DFT results

rev-vdW-DF2 on r²SCAN+rVV10 geometries run on amorphous Zr2Al2O7, one H2 molecule (remark: not checked against measurements; a learned potential made the glass; for the intact gas, which may also react with the glass; in some cells one of the path's saddles is unconfirmed, so the barrier may be too low, or a lower path may be missing, or the gas reacts beyond the saddle, or the gas only turns or shifts at the saddle) finished: median percolation barrier for permeation through 5 glass cells, each measured from the free gas = 2.33 eV, median diffusion barrier over 5 cells (highest point on the lowest-barrier path through the glass, relative to the lowest-energy site) = 2.04 eV